Calculated properties

Q: What does DFT-r2SCAN give for NaPuSeS (space group R3m)?
A: The site moments (Pu) is 4.76 μB, the site moments (Se) is -0.07 μB and the site moments (S) is -0.06 μB.

Q: What does DFT-r2SCAN give for ScZrCu intermetallic (space group I4mm)?
A: The site moments (Sc) is 0.14 μB and the site moments (Zr) is 0.19 μB.

Task: estimate the DFT-r2SCAN result for Sc₃VNi₁₂ intermetallic (space group P4/mmm).
Answer: site moments (V) -0.07 μB

Task: estimate the DFT-r2SCAN result for MnPdAl2 (space group P4/mmm).
Answer: site moments (Mn) 3.39 μB and site moments (Al) -0.07 μB